Calculated properties

[DFT-PBEsol] Si2GeSn(11-20) surface [#156], H-capped slab of thickness 8.1 Å: VBM depth below vacuum = 4.72 eV
[DFT-PBE] SrCeO3 [P3m1], (11-20) surface, 3.9 Å film: VBM depth below vacuum = 4.46 eV
[BLYP] BN (boron nitride), thin film exposing the (10-10) face, thickness: approx. 9 Å: VBM depth below vacuum = 6.17 eV
[DFT (LDA)] Bi2Mg2Ca(11-20) surface [#164], slab thickness = 4.8 Å: VBM depth below vacuum = 4.77 eV